{"compound": "clean α-Al2O3(0001) slab", "system": "surface O atom (bonded to 3 Al, and to Al of the adsorbate; 0.2 Å below the adsorbate-free surface's top heavy atom; one of 3 alike) beside intact adsorbed AlMeCl2, surface coverage 0.73 nm⁻²", "method": "r2SCAN+rVV10", "shortest O–Al bond [angstrom]": 1.79, "maximum O–Al bond length [angstrom]": 2.01, "oxygen–aluminum bond distance to the adsorbate [angstrom]": 1.86}